Relaxed structures from a DFT study of the etch step (*O)2SiF2 + HF(g) → (*O)SiF3 + *OH (HF breaking the Si-O back bond, with a neighbouring group of the surface as the proton's relay; once the site has reacted with 1 HF) on amorphous SiO2 with 1.4 free OH per nm²

They can include metastable forms, forms that only their symmetry keeps from distorting, and reference structures, such as a clean host or a free molecule. Many lattices were held, and may come from another functional. Learned potentials proposed many of the starting structures, and made any amorphous part.

A slab (3 F, 9 H, 57 O and 29 Si atoms), relaxed in r2SCAN+rVV10 with the first 34 atoms held:
98
Lattice="12.0481 0 0 -0.1842 12.0409 0 0 0 25" pbc="T T F"
H 6.495 8.504 6
H 1.397 2.37 6.221
H 5.891 4.253 6.189
H 11.44 11.547 6.235
O 0.269 11.591 6.618
O 0.771 2.226 6.933
O 8.161 3.645 7.092
H 10.633 4.226 7.212
Si 6.606 3.958 7.436
Si 6.571 8.685 7.449
Si 0.771 0.764 7.654
O 7.192 10.182 7.744
H 2.94 4.14 7.884
Si 9.444 3.98 8.027
O 5.941 2.668 8.148
O 7.549 7.546 8.092
O 5.076 8.57 8.086
O 2.237 0.405 8.21
O 6.488 5.182 8.481
O 9.145 0.083 8.704
O 11.695 0.874 8.784
O 9.067 5.368 8.81
O 3.884 10.753 8.875
O 9.703 2.679 8.951
Si 7.654 6.183 8.968
Si 7.948 10.878 9.001
Si 3.326 0.06 9.347
Si 10.2 1.178 9.301
Si 4.285 9.267 9.312
O 8.806 9.659 9.647
O 2.968 8.441 9.835
O 6.863 11.426 10.101
O 5.329 9.28 10.562
O 2.308 11.819 10.685
Si 3.043 4.282 9.372
O 4.469 1.141 9.64
Si 5.37 2.461 9.626
O 3.059 5.875 9.568
O 4.421 3.7 10.025
O 1.82 3.611 10.215
O 6.708 2.351 10.528
O 7.316 6.41 10.535
Si 2.859 7.049 10.631
O 10.39 1.076 10.882
Si 9.117 9.447 11.267
O 1.422 6.875 11.357
O 9.11 3.203 11.614
O 11.782 3.207 11.741
O 4.095 7.109 11.686
O 10.567 10.014 11.69
Si 7.06 11.541 11.701
Si 7.694 2.455 11.774
Si 1.349 3.334 11.753
O 8.961 7.916 11.775
Si 10.467 2.312 11.941
Si 5.016 8.435 11.943
Si 7.629 6.999 12.012
O 7.982 10.29 12.077
Si 1.983 0.282 12.153
O 8.147 0.86 12.163
O 1.996 1.922 12.247
O 6.42 7.945 12.532
O 0.296 11.8 12.465
O 5.742 11.815 12.59
O 1.742 4.646 12.681
Si 1.077 6.159 12.772
O 4.203 9.408 12.909
O 6.86 3.007 12.999
O 11.544 5.87 13.035
Si 11.242 10.724 13.001
O 7.762 5.837 13.121
O 2.817 11.7 13.249
O 10.345 1.641 13.371
O 0.033 9.572 13.795
Si 9.128 0.592 13.944
O 1.519 7.27 13.898
O 10.029 11.349 13.91
Si 3.582 10.458 13.957
Si 5.991 12.013 14.248
O 7.578 11.657 14.385
Si 10.797 5.955 14.461
Si 7.106 2.629 14.572
F 10.274 7.445 14.574
Si 1.149 8.721 14.596
O 9.562 4.972 14.692
Si 7.977 5.405 14.692
O 5.948 1.494 14.831
O 8.517 1.885 14.834
O 2.5 9.6 14.81
O 4.816 11.061 14.85
O 7.109 4.116 15.212
F 11.848 5.678 15.604
O 7.641 6.602 15.706
H 8.332 7.196 16.027
O 0.488 8.434 16.068
H 0.974 7.839 16.647
H 10.847 8.274 16.666
F 10.055 8.038 17.119

A slab (3 F, 9 H, 57 O and 29 Si atoms), relaxed in r2SCAN+rVV10 with the first 34 atoms held:
98
Lattice="12.0481 0 0 -0.1842 12.0409 0 0 0 25" pbc="T T F"
H 6.495 8.504 6
H 1.397 2.37 6.221
H 5.891 4.253 6.189
H 11.44 11.547 6.235
O 0.269 11.591 6.618
O 0.771 2.226 6.933
O 8.161 3.645 7.092
H 10.633 4.226 7.212
Si 6.606 3.958 7.436
Si 6.571 8.685 7.449
Si 0.771 0.764 7.654
O 7.192 10.182 7.744
H 2.94 4.14 7.884
Si 9.444 3.98 8.027
O 5.941 2.668 8.148
O 7.549 7.546 8.092
O 5.076 8.57 8.086
O 2.237 0.405 8.21
O 6.488 5.182 8.481
O 9.145 0.083 8.704
O 11.695 0.874 8.784
O 9.067 5.368 8.81
O 3.884 10.753 8.875
O 9.703 2.679 8.951
Si 7.654 6.183 8.968
Si 7.948 10.878 9.001
Si 3.326 0.06 9.347
Si 10.2 1.178 9.301
Si 4.285 9.267 9.312
O 8.806 9.659 9.647
O 2.968 8.441 9.835
O 6.863 11.426 10.101
O 5.329 9.28 10.562
O 2.308 11.819 10.685
Si 3.032 4.274 9.371
O 4.469 1.139 9.644
Si 5.367 2.463 9.625
O 3.033 5.866 9.583
O 4.416 3.699 10.023
O 1.81 3.579 10.192
O 6.703 2.348 10.53
O 7.32 6.409 10.534
Si 2.842 7.052 10.633
O 10.386 1.077 10.883
O 1.395 6.921 11.345
Si 9.113 9.443 11.265
O 9.102 3.201 11.619
O 11.768 3.216 11.722
Si 1.333 3.342 11.738
O 4.085 7.11 11.684
O 10.564 10.02 11.684
Si 7.062 11.54 11.7
Si 7.688 2.455 11.777
O 8.965 7.917 11.771
Si 10.462 2.317 11.943
Si 5.025 8.419 11.938
Si 7.651 6.98 12.014
Si 1.984 0.294 12.147
O 7.981 10.288 12.079
O 8.14 0.857 12.166
O 1.979 1.928 12.243
O 6.425 7.921 12.531
O 0.31 11.782 12.48
O 1.74 4.675 12.615
O 5.746 11.802 12.602
Si 1.038 6.167 12.744
O 4.209 9.393 12.919
O 6.849 3 13
Si 11.233 10.727 12.993
O 7.81 5.813 13.107
O 11.538 6.011 13.105
O 2.833 11.711 13.237
O 10.344 1.624 13.364
O 0.029 9.548 13.784
Si 9.132 0.598 13.947
O 1.601 7.273 13.865
Si 3.612 10.48 13.937
O 10.034 11.34 13.923
Si 6.006 12.018 14.254
O 7.589 11.652 14.399
Si 1.217 8.724 14.464
Si 7.099 2.642 14.576
Si 10.939 5.644 14.627
F 11.809 4.265 14.749
Si 7.972 5.399 14.695
O 5.951 1.491 14.84
O 8.51 1.89 14.83
O 9.502 4.906 14.832
F 10.289 7.198 14.754
O 2.502 9.639 14.813
O 4.828 11.062 14.86
O 7.052 4.127 15.212
H 8.131 7.387 15.602
O 7.537 6.63 15.651
O 0.637 8.339 16.045
F 11.834 6.141 16.054
H 0.172 7.335 16.107
H 1.273 8.474 16.76

A slab (3 F, 9 H, 57 O and 29 Si atoms), relaxed in r2SCAN+rVV10 with the first 34 atoms held:
98
Lattice="12.0481 0 0 -0.1842 12.0409 0 0 0 25" pbc="T T F"
H 6.495 8.504 6
H 1.397 2.37 6.221
H 5.891 4.253 6.189
H 11.44 11.547 6.235
O 0.269 11.591 6.618
O 0.771 2.226 6.933
O 8.161 3.645 7.092
H 10.633 4.226 7.212
Si 6.606 3.958 7.436
Si 6.571 8.685 7.449
Si 0.771 0.764 7.654
O 7.192 10.182 7.744
H 2.94 4.14 7.884
Si 9.444 3.98 8.027
O 5.941 2.668 8.148
O 7.549 7.546 8.092
O 5.076 8.57 8.086
O 2.237 0.405 8.21
O 6.488 5.182 8.481
O 9.145 0.083 8.704
O 11.695 0.874 8.784
O 9.067 5.368 8.81
O 3.884 10.753 8.875
O 9.703 2.679 8.951
Si 7.654 6.183 8.968
Si 7.948 10.878 9.001
Si 3.326 0.06 9.347
Si 10.2 1.178 9.301
Si 4.285 9.267 9.312
O 8.806 9.659 9.647
O 2.968 8.441 9.835
O 6.863 11.426 10.101
O 5.329 9.28 10.562
O 2.308 11.819 10.685
Si 2.95 4.3 9.367
O 4.473 1.151 9.648
Si 5.325 2.515 9.628
O 2.972 5.889 9.583
O 4.324 3.716 9.996
O 1.726 3.64 10.224
O 7.335 6.419 10.536
O 6.579 2.627 10.636
Si 2.841 7.067 10.653
O 10.472 1.097 10.876
Si 9.114 9.491 11.292
O 1.419 6.933 11.418
O 9.13 3.252 11.541
O 4.099 7.121 11.687
Si 7.085 11.604 11.677
Si 7.711 2.493 11.751
Si 1.326 3.359 11.786
O 8.975 7.949 11.797
O 10.533 10.085 11.813
O 8.127 0.922 11.854
Si 10.431 2.324 11.928
O 11.763 3.218 11.881
Si 5.039 8.434 11.943
Si 7.661 6.998 12.005
O 7.963 10.319 12.085
Si 2.03 0.303 12.166
O 2.009 1.945 12.238
O 6.436 7.919 12.544
O 0.361 11.796 12.549
O 5.799 11.888 12.623
O 1.731 4.68 12.699
Si 1.114 6.21 12.841
O 4.282 9.437 12.921
O 7.813 5.823 13.107
Si 11.321 10.718 13.106
O 7.158 2.918 13.176
O 11.575 6.005 13.17
O 2.921 11.757 13.232
O 10.208 1.636 13.353
O 0.107 9.512 13.816
O 1.635 7.284 13.963
Si 3.678 10.512 13.953
Si 9.308 0.574 14.235
O 10.235 11.379 14.173
Si 6.27 0.02 14.256
O 7.704 11.714 14.31
Si 10.932 5.89 14.643
Si 1.279 8.742 14.648
O 9.604 5.022 14.738
Si 8.013 5.403 14.683
Si 7.338 2.577 14.756
O 2.589 9.678 14.805
O 4.925 11.091 14.856
O 6.125 1.486 14.966
O 8.709 1.797 15.215
F 10.588 7.359 15.152
O 7.272 4.091 15.327
H 7.458 7.499 15.295
F -0.037 5.317 15.632
O 7.61 6.622 15.652
O 0.814 8.511 16.193
H -0.088 8.207 16.332
H 2.002 7.717 17.137
F 2.733 7.253 17.502

A slab (3 F, 9 H, 57 O and 29 Si atoms), relaxed in r2SCAN+rVV10 with the first 34 atoms held:
98
Lattice="12.0481 0 0 -0.1842 12.0409 0 0 0 25" pbc="T T F"
H 6.495 8.504 6
H 1.397 2.37 6.221
H 5.891 4.253 6.189
H 11.44 11.547 6.235
O 0.269 11.591 6.618
O 0.771 2.226 6.933
O 8.161 3.645 7.092
H 10.633 4.226 7.212
Si 6.606 3.958 7.436
Si 6.571 8.685 7.449
Si 0.771 0.764 7.654
O 7.192 10.182 7.744
H 2.94 4.14 7.884
Si 9.444 3.98 8.027
O 5.941 2.668 8.148
O 7.549 7.546 8.092
O 5.076 8.57 8.086
O 2.237 0.405 8.21
O 6.488 5.182 8.481
O 9.145 0.083 8.704
O 11.695 0.874 8.784
O 9.067 5.368 8.81
O 3.884 10.753 8.875
O 9.703 2.679 8.951
Si 7.654 6.183 8.968
Si 7.948 10.878 9.001
Si 3.326 0.06 9.347
Si 10.2 1.178 9.301
Si 4.285 9.267 9.312
O 8.806 9.659 9.647
O 2.968 8.441 9.835
O 6.863 11.426 10.101
O 5.329 9.28 10.562
O 2.308 11.819 10.685
Si 2.944 4.299 9.366
O 4.472 1.156 9.649
Si 5.324 2.521 9.63
O 2.944 5.888 9.593
O 4.325 3.726 9.992
O 1.725 3.617 10.21
O 7.365 6.432 10.541
O 6.579 2.648 10.639
Si 2.821 7.071 10.66
O 10.478 1.094 10.874
Si 9.115 9.509 11.29
O 1.399 6.942 11.434
O 9.146 3.255 11.533
Si 7.724 2.5 11.743
O 4.084 7.123 11.689
Si 7.084 11.612 11.674
O 8.128 0.927 11.825
Si 1.346 3.353 11.782
O 8.99 7.958 11.833
O 10.536 10.079 11.82
Si 10.444 2.321 11.925
O 11.78 3.212 11.881
Si 5.027 8.436 11.942
Si 7.652 6.998 12.024
O 7.96 10.323 12.08
Si 2.033 0.304 12.167
O 2.034 1.945 12.238
O 6.427 7.919 12.529
O 0.35 11.827 12.532
O 5.8 11.893 12.62
O 1.796 4.678 12.666
Si 1.154 6.197 12.862
O 4.272 9.439 12.921
O 7.834 5.833 13.125
Si 11.346 10.72 13.106
O 7.188 2.914 13.179
O 2.911 11.747 13.239
O 10.194 1.638 13.347
O 11.649 5.908 13.284
H 9.838 7.868 13.396
O 0.181 9.521 13.748
O 1.686 7.273 13.969
Si 3.668 10.504 13.965
Si 9.325 0.568 14.243
O 10.26 11.382 14.175
Si 6.276 0.011 14.252
F 9.95 7.828 14.33
O 7.714 11.721 14.291
O 9.593 4.923 14.73
Si 11.147 5.204 14.652
Si 8.04 5.386 14.689
Si 1.282 8.727 14.665
Si 7.35 2.565 14.758
F 11.909 3.835 14.819
O 2.595 9.673 14.835
O 4.927 11.09 14.853
O 6.133 1.479 14.963
O 8.72 1.788 15.232
O 7.252 4.08 15.333
O 7.631 6.648 15.601
F 11.582 6.053 15.918
O 0.747 8.513 16.164
H 0.111 7.806 16.308
H 7.293 6.467 16.481

A slab (3 F, 9 H, 57 O and 29 Si atoms), relaxed in r2SCAN+rVV10 with the first 34 atoms held:
98
Lattice="12.0481 0 0 -0.1842 12.0409 0 0 0 25" pbc="T T F"
H 6.495 8.504 6
H 1.397 2.37 6.221
H 5.891 4.253 6.189
H 11.44 11.547 6.235
O 0.269 11.591 6.618
O 0.771 2.226 6.933
O 8.161 3.645 7.092
H 10.633 4.226 7.212
Si 6.606 3.958 7.436
Si 6.571 8.685 7.449
Si 0.771 0.764 7.654
O 7.192 10.182 7.744
H 2.94 4.14 7.884
Si 9.444 3.98 8.027
O 5.941 2.668 8.148
O 7.549 7.546 8.092
O 5.076 8.57 8.086
O 2.237 0.405 8.21
O 6.488 5.182 8.481
O 9.145 0.083 8.704
O 11.695 0.874 8.784
O 9.067 5.368 8.81
O 3.884 10.753 8.875
O 9.703 2.679 8.951
Si 7.654 6.183 8.968
Si 7.948 10.878 9.001
Si 3.326 0.06 9.347
Si 10.2 1.178 9.301
Si 4.285 9.267 9.312
O 8.806 9.659 9.647
O 2.968 8.441 9.835
O 6.863 11.426 10.101
O 5.329 9.28 10.562
O 2.308 11.819 10.685
Si 3.041 4.291 9.372
O 3.096 5.883 9.545
O 4.466 1.139 9.635
Si 5.36 2.46 9.621
O 4.415 3.696 10.027
O 1.817 3.654 10.236
O 6.684 2.337 10.539
O 7.345 6.391 10.549
Si 2.898 7.045 10.625
O 10.337 1.044 10.884
O 1.472 6.903 11.338
Si 9.123 9.449 11.262
O 9.077 3.195 11.602
O 11.739 3.157 11.663
O 4.154 7.086 11.658
O 10.569 10.019 11.679
Si 7.048 11.525 11.701
Si 7.665 2.455 11.782
Si 1.29 3.348 11.752
O 9.002 7.903 11.771
Si 10.426 2.294 11.928
Si 5.035 8.426 11.941
Si 7.655 6.994 12.017
Si 1.967 0.296 12.147
O 7.988 10.285 12.075
O 8.107 0.858 12.193
O 1.974 1.941 12.244
O 6.466 7.977 12.506
O 0.272 11.828 12.454
O 11.35 6.025 12.629
H 10.789 6.808 12.557
O 5.721 11.772 12.584
O 1.537 4.667 12.71
Si 0.905 6.2 12.692
O 4.193 9.381 12.903
O 6.841 3.032 13.007
Si 11.229 10.743 12.994
O 7.79 5.867 13.189
O 2.788 11.682 13.243
O 10.301 1.649 13.37
O 0.011 9.598 13.789
Si 9.089 0.59 13.936
O 1.346 7.227 13.887
Si 3.539 10.422 13.943
O 10.001 11.356 13.898
Si 5.957 11.977 14.24
O 7.548 11.639 14.395
Si 7.064 2.611 14.572
F 9.905 7.862 14.579
Si 1.08 8.676 14.598
Si 7.143 5.611 14.686
O 5.672 6.281 14.701
O 5.908 1.466 14.8
O 8.477 1.881 14.844
O 2.452 9.553 14.777
O 4.775 11.032 14.843
H 4.994 5.859 15.233
O 6.999 4.074 15.257
O 8.154 6.342 15.728
F 10.699 5.793 15.849
Si 9.631 6.936 15.824
O 0.495 8.287 16.059
H 0.29 8.998 16.671
F 9.757 7.796 17.127

A slab (3 F, 9 H, 57 O and 29 Si atoms), relaxed in r2SCAN+rVV10 with the first 34 atoms held:
98
Lattice="12.0481 0 0 -0.1842 12.0409 0 0 0 25" pbc="T T F"
H 6.495 8.504 6
H 1.397 2.37 6.221
H 5.891 4.253 6.189
H 11.44 11.547 6.235
O 0.269 11.591 6.618
O 0.771 2.226 6.933
O 8.161 3.645 7.092
H 10.633 4.226 7.212
Si 6.606 3.958 7.436
Si 6.571 8.685 7.449
Si 0.771 0.764 7.654
O 7.192 10.182 7.744
H 2.94 4.14 7.884
Si 9.444 3.98 8.027
O 5.941 2.668 8.148
O 7.549 7.546 8.092
O 5.076 8.57 8.086
O 2.237 0.405 8.21
O 6.488 5.182 8.481
O 9.145 0.083 8.704
O 11.695 0.874 8.784
O 9.067 5.368 8.81
O 3.884 10.753 8.875
O 9.703 2.679 8.951
Si 7.654 6.183 8.968
Si 7.948 10.878 9.001
Si 3.326 0.06 9.347
Si 10.2 1.178 9.301
Si 4.285 9.267 9.312
O 8.806 9.659 9.647
O 2.968 8.441 9.835
O 6.863 11.426 10.101
O 5.329 9.28 10.562
O 2.308 11.819 10.685
Si 2.951 4.299 9.366
O 4.471 1.152 9.647
Si 5.326 2.515 9.627
O 2.971 5.889 9.579
O 4.324 3.716 9.997
O 1.726 3.641 10.223
O 7.338 6.414 10.539
O 6.582 2.629 10.63
Si 2.844 7.066 10.65
O 10.471 1.098 10.876
Si 9.118 9.486 11.291
O 1.424 6.93 11.42
O 9.132 3.253 11.539
Si 7.713 2.494 11.746
O 4.1 7.118 11.686
Si 7.089 11.602 11.677
Si 1.328 3.353 11.783
O 8.976 7.945 11.791
O 10.541 10.074 11.809
O 8.126 0.923 11.85
Si 10.431 2.324 11.93
O 11.767 3.212 11.881
Si 5.04 8.433 11.942
Si 7.661 6.997 12.011
O 7.971 10.321 12.084
Si 2.026 0.302 12.163
O 2.019 1.944 12.237
O 6.436 7.921 12.536
O 0.351 11.812 12.534
O 5.799 11.878 12.621
O 1.741 4.67 12.702
Si 1.124 6.198 12.837
O 4.267 9.428 12.92
O 7.819 5.828 13.119
Si 11.32 10.726 13.098
O 7.15 2.92 13.167
O 11.589 5.993 13.165
O 2.905 11.745 13.236
O 10.204 1.641 13.356
O 0.142 9.539 13.802
O 1.658 7.269 13.963
Si 3.673 10.506 13.954
Si 9.308 0.573 14.237
O 10.236 11.384 14.159
Si 6.27 0.014 14.253
O 7.703 11.716 14.305
Si 10.821 6.065 14.576
Si 1.281 8.733 14.629
Si 7.33 2.577 14.746
Si 8.005 5.409 14.701
O 9.607 5.05 14.756
F 10.261 7.533 14.757
O 2.59 9.668 14.822
O 4.92 11.088 14.852
O 6.118 1.484 14.957
O 8.7 1.802 15.209
O 7.253 4.092 15.318
H 7.954 7.474 15.596
F 11.861 5.798 15.741
O 7.553 6.604 15.679
O 0.67 8.455 16.119
H 0.769 7.567 16.477
H 11.224 9.117 16.627
F 10.39 9.447 16.913

A slab (3 F, 9 H, 57 O and 29 Si atoms), relaxed in r2SCAN+rVV10 with the first 34 atoms held:
98
Lattice="12.0481 0 0 -0.1842 12.0409 0 0 0 25" pbc="T T F"
H 6.495 8.504 6
H 1.397 2.37 6.221
H 5.891 4.253 6.189
H 11.44 11.547 6.235
O 0.269 11.591 6.618
O 0.771 2.226 6.933
O 8.161 3.645 7.092
H 10.633 4.226 7.212
Si 6.606 3.958 7.436
Si 6.571 8.685 7.449
Si 0.771 0.764 7.654
O 7.192 10.182 7.744
H 2.94 4.14 7.884
Si 9.444 3.98 8.027
O 5.941 2.668 8.148
O 7.549 7.546 8.092
O 5.076 8.57 8.086
O 2.237 0.405 8.21
O 6.488 5.182 8.481
O 9.145 0.083 8.704
O 11.695 0.874 8.784
O 9.067 5.368 8.81
O 3.884 10.753 8.875
O 9.703 2.679 8.951
Si 7.654 6.183 8.968
Si 7.948 10.878 9.001
Si 3.326 0.06 9.347
Si 10.2 1.178 9.301
Si 4.285 9.267 9.312
O 8.806 9.659 9.647
O 2.968 8.441 9.835
O 6.863 11.426 10.101
O 5.329 9.28 10.562
O 2.308 11.819 10.685
Si 2.953 4.298 9.366
O 4.472 1.152 9.648
Si 5.326 2.514 9.627
O 2.974 5.889 9.577
O 4.325 3.715 9.997
O 1.728 3.64 10.224
O 7.339 6.413 10.539
O 6.584 2.625 10.627
Si 2.847 7.065 10.648
O 10.469 1.096 10.876
Si 9.116 9.486 11.291
O 1.427 6.928 11.417
O 9.132 3.25 11.542
Si 7.713 2.493 11.747
O 4.103 7.116 11.683
Si 7.087 11.6 11.677
Si 1.33 3.35 11.783
O 8.976 7.944 11.79
O 10.539 10.077 11.806
O 8.124 0.921 11.856
Si 10.431 2.321 11.931
O 11.769 3.208 11.882
Si 5.04 8.432 11.941
Si 7.661 6.997 12.012
O 7.969 10.319 12.084
Si 2.026 0.3 12.164
O 2.021 1.942 12.238
O 6.436 7.922 12.536
O 0.348 11.814 12.533
O 5.797 11.875 12.622
O 1.745 4.668 12.702
Si 1.125 6.195 12.833
O 4.266 9.425 12.92
O 7.817 5.829 13.122
O 11.59 5.984 13.149
Si 11.318 10.727 13.095
O 7.145 2.921 13.165
O 2.901 11.739 13.237
O 10.205 1.637 13.357
O 0.139 9.539 13.797
O 1.651 7.267 13.962
Si 3.67 10.501 13.956
Si 9.304 0.571 14.236
O 10.233 11.381 14.159
Si 6.268 0.01 14.254
O 7.7 11.712 14.309
Si 10.826 6.046 14.562
Si 1.273 8.731 14.627
Si 7.325 2.577 14.743
O 9.612 5.032 14.744
Si 8.013 5.406 14.701
F 10.264 7.514 14.744
O 2.587 9.661 14.823
O 4.915 11.086 14.854
O 6.115 1.482 14.956
O 8.696 1.803 15.204
O 7.251 4.092 15.317
H 8.028 7.454 15.63
F 11.87 5.772 15.72
O 7.585 6.602 15.687
O 0.642 8.461 16.109
H 0.805 7.603 16.512
H 11.148 9.063 16.596
F 10.298 9.349 16.885

A slab (3 F, 9 H, 57 O and 29 Si atoms), relaxed in r2SCAN+rVV10 with the first 34 atoms held:
98
Lattice="12.0481 0 0 -0.1842 12.0409 0 0 0 25" pbc="T T F"
H 6.495 8.504 6
H 1.397 2.37 6.221
H 5.891 4.253 6.189
H 11.44 11.547 6.235
O 0.269 11.591 6.618
O 0.771 2.226 6.933
O 8.161 3.645 7.092
H 10.633 4.226 7.212
Si 6.606 3.958 7.436
Si 6.571 8.685 7.449
Si 0.771 0.764 7.654
O 7.192 10.182 7.744
H 2.94 4.14 7.884
Si 9.444 3.98 8.027
O 5.941 2.668 8.148
O 7.549 7.546 8.092
O 5.076 8.57 8.086
O 2.237 0.405 8.21
O 6.488 5.182 8.481
O 9.145 0.083 8.704
O 11.695 0.874 8.784
O 9.067 5.368 8.81
O 3.884 10.753 8.875
O 9.703 2.679 8.951
Si 7.654 6.183 8.968
Si 7.948 10.878 9.001
Si 3.326 0.06 9.347
Si 10.2 1.178 9.301
Si 4.285 9.267 9.312
O 8.806 9.659 9.647
O 2.968 8.441 9.835
O 6.863 11.426 10.101
O 5.329 9.28 10.562
O 2.308 11.819 10.685
Si 2.941 4.294 9.366
O 4.471 1.154 9.649
Si 5.324 2.519 9.628
O 2.942 5.883 9.592
O 4.319 3.719 9.994
O 1.718 3.612 10.211
O 7.342 6.418 10.537
O 6.574 2.64 10.641
Si 2.83 7.069 10.653
O 10.487 1.102 10.875
Si 9.118 9.488 11.292
O 1.405 6.952 11.424
O 9.137 3.252 11.539
Si 7.716 2.494 11.746
O 4.088 7.119 11.686
Si 7.091 11.604 11.675
O 8.131 0.924 11.834
Si 1.333 3.352 11.78
O 8.979 7.948 11.794
O 10.538 10.079 11.818
Si 10.436 2.324 11.93
O 11.766 3.229 11.902
Si 5.037 8.43 11.941
Si 7.665 7.001 12.009
O 7.97 10.322 12.083
Si 2.034 0.294 12.169
O 2.001 1.935 12.24
O 6.432 7.912 12.531
O 0.378 11.766 12.567
O 5.807 11.886 12.624
O 1.784 4.682 12.659
Si 1.157 6.205 12.844
O 4.27 9.427 12.922
O 7.825 5.816 13.1
Si 11.328 10.694 13.117
O 7.176 2.911 13.181
O 2.939 11.762 13.228
O 11.648 5.951 13.271
O 10.206 1.627 13.351
O 0.099 9.468 13.823
O 1.699 7.274 13.959
Si 3.681 10.511 13.952
Si 9.322 0.565 14.243
O 10.252 11.372 14.185
Si 6.28 0.008 14.255
O 7.715 11.714 14.302
O 9.629 4.779 14.575
Si 11.147 5.219 14.617
Si 8.1 5.338 14.633
Si 1.296 8.721 14.645
Si 7.347 2.564 14.76
O 2.575 9.699 14.808
F 0.005 3.975 14.933
O 4.931 11.084 14.854
O 6.134 1.476 14.969
O 8.72 1.789 15.228
O 7.272 4.09 15.327
O 7.925 6.648 15.556
F 11.344 6.212 15.844
O 0.84 8.458 16.187
H 0.172 7.774 16.322
H 7.645 6.543 16.468
H 2.118 8.055 17.248
F 2.828 7.709 17.76

A slab (3 F, 9 H, 57 O and 29 Si atoms), relaxed in r2SCAN+rVV10 with the first 34 atoms held:
98
Lattice="12.0481 0 0 -0.1842 12.0409 0 0 0 25" pbc="T T F"
H 6.495 8.504 6
H 1.397 2.37 6.221
H 5.891 4.253 6.189
H 11.44 11.547 6.235
O 0.269 11.591 6.618
O 0.771 2.226 6.933
O 8.161 3.645 7.092
H 10.633 4.226 7.212
Si 6.606 3.958 7.436
Si 6.571 8.685 7.449
Si 0.771 0.764 7.654
O 7.192 10.182 7.744
H 2.94 4.14 7.884
Si 9.444 3.98 8.027
O 5.941 2.668 8.148
O 7.549 7.546 8.092
O 5.076 8.57 8.086
O 2.237 0.405 8.21
O 6.488 5.182 8.481
O 9.145 0.083 8.704
O 11.695 0.874 8.784
O 9.067 5.368 8.81
O 3.884 10.753 8.875
O 9.703 2.679 8.951
Si 7.654 6.183 8.968
Si 7.948 10.878 9.001
Si 3.326 0.06 9.347
Si 10.2 1.178 9.301
Si 4.285 9.267 9.312
O 8.806 9.659 9.647
O 2.968 8.441 9.835
O 6.863 11.426 10.101
O 5.329 9.28 10.562
O 2.308 11.819 10.685
Si 2.954 4.298 9.366
O 4.472 1.152 9.647
Si 5.327 2.513 9.627
O 2.974 5.888 9.577
O 4.326 3.715 9.998
O 1.728 3.639 10.223
O 7.341 6.412 10.54
O 6.586 2.624 10.626
Si 2.846 7.064 10.648
O 10.469 1.096 10.876
Si 9.117 9.485 11.291
O 1.425 6.926 11.415
O 9.132 3.25 11.544
Si 7.712 2.493 11.748
O 4.101 7.116 11.683
Si 7.088 11.6 11.677
Si 1.33 3.35 11.782
O 8.976 7.944 11.793
O 10.542 10.072 11.806
O 8.124 0.922 11.859
Si 10.432 2.321 11.932
O 11.769 3.21 11.88
Si 5.038 8.432 11.941
Si 7.66 6.997 12.013
O 7.972 10.32 12.083
Si 2.025 0.3 12.164
O 2.02 1.942 12.238
O 6.435 7.923 12.535
O 0.35 11.81 12.534
O 5.796 11.873 12.62
O 1.745 4.667 12.7
Si 1.126 6.195 12.832
O 4.263 9.425 12.919
O 7.817 5.834 13.128
Si 11.319 10.723 13.096
O 7.141 2.924 13.163
O 11.592 5.987 13.156
O 2.903 11.741 13.237
O 10.211 1.636 13.357
O 0.139 9.536 13.801
O 1.658 7.266 13.958
Si 3.67 10.502 13.955
Si 9.305 0.57 14.233
O 10.232 11.378 14.156
Si 6.268 0.009 14.253
O 7.7 11.711 14.307
Si 10.83 6.041 14.57
Si 1.278 8.728 14.626
Si 7.323 2.577 14.741
O 9.614 5.028 14.742
Si 8.015 5.404 14.705
F 10.273 7.509 14.768
O 2.587 9.662 14.823
O 4.916 11.085 14.853
O 6.113 1.482 14.951
O 8.696 1.803 15.199
O 7.251 4.09 15.317
H 8.021 7.451 15.641
F 11.874 5.759 15.726
O 7.591 6.593 15.702
O 0.661 8.445 16.112
H 0.799 7.57 16.488
H 11.198 9.073 16.622
F 10.36 9.384 16.916
